Calculated properties

When an As atom (in AsH2; bonded to 2 H, and to Si of the surface) of reacted AsH3 (split into AsH2 (on Si) and H (on Si)) on buckled-dimer Si0.5Ge0.5(100)p(2×2) surface without adsorbates (θ = 0.82 nm⁻²) is calculated with r²SCAN+rVV10 (remark: one random arrangement of the alloy; other products may be lower), the r(As-H) is 1.52 Å, the d(As–Si_surf) is 2.39 Å and the z coordinate relative to the highest non-hydrogen atom of the slab without adsorbate is 1.7 Å.